LaScAl2O6 (space group No. 121)
functional: DFT (PBE)
electron effective mass: 1.40 m₀

HfZr4O10 (space group No. 166)
functional: DFT (PBEsol)
electron effective mass: 0.82 m₀

La2TaNbO8 (space group No. 3)
functional: LAK
electron effective mass: 2.39 m₀

Cd3Zn3SSe5 (space group P3m1)
functional: WC
electron effective mass: 0.09 m₀

Ta3VS10 (space group No. 6)
functional: DFT (PBE)
electron effective mass: 1.63 m₀

SnPbSSe, 2D sheet, +1.5% biaxial strain in its plane
functional: DFT-LDA
electron effective mass: 0.13 m₀

cubic pyrochlore Pb2Ta2O7, at 6 GPa
functional: DFT (r2SCAN)
electron effective mass: 0.93 m₀

LuYAl2O6 (space group No. 123), at 1.5 GPa
functional: DFT (PBEsol)
electron effective mass: 0.44 m₀

SbTaC2 (space group No. 160)
functional: PBE+D3(BJ)
electron effective mass: 0.50 m₀

PbPtHfO4 (space group No. 107)
functional: rVV10
electron effective mass: 0.37 m₀

BaSrHf2O6 (space group No. 123)
functional: DFT (r2SCAN)
electron effective mass: 0.48 m₀

GeZrO4 (space group R-3m)
functional: DFT (r2SCAN)
electron effective mass: 0.49 m₀

YSc2GaN4 (space group No. 8), at 4 GPa
functional: DFT (PBEsol)
electron effective mass: 0.29 m₀

CdZn2In2O6 (space group R3m)
functional: DFT (r2SCAN)
electron effective mass: 0.16 m₀

GeSi3C4 (space group No. 156)
functional: WC
electron effective mass: 0.35 m₀

SnWO5 (space group No. 6)
functional: DFT (PBE)
remark: doubtful
electron effective mass: 0.65 m₀